Computed values

Pbcn MgNb2O6(010) on Fm-3m ZrO2(110)
functional: r2SCAN+rVV10 with HSE06 band edges
valence-band edge of the film above that of the substrate: -0.75 eV
conduction-band edge of the film above that of the substrate: -0.57 eV